Computed values

crystal	space group	method	result
Rh3CuZn4	I4/mmm	RPBE	RPBE-calculated hydrogen adsorption energy ΔE_H* -0.33 eV; *CH3 adsorption energy ΔE from RPBE 1.03 eV; E_ads(H) − E_ads(CH3) (RPBE) -1.36 eV
TiW23Rh48	Pm	r²SCAN	magnetic moment per atom 0.00 μ_B/atom
BiSb3Se6	P21/m	r²SCAN	high-frequency dielectric constant ε_∞ (r2SCAN) 15.67
TmZnAlGe2	P3m1	r²SCAN	ρ_calc 6.78 g/cm^3; energy relative to the most stable decomposition products -32 meV atom⁻¹; density of states at the Fermi level 0.15 per eV per atom